| compound | space group | case | theory | remark | result |
|---|---|---|---|---|---|
| EuRu4Ni5Si4 | I4/mcm | - | PBE+U | - | largest spin moment on one atom 6.670 μB |
| YCuOS | Pmm2 | +2.4% equibiaxial strain in (001), other strain components zero | MACE-MPA-0 (machine-learned potential) | without LO-TO splitting | highest zone-center phonon frequency 355 cm⁻¹ |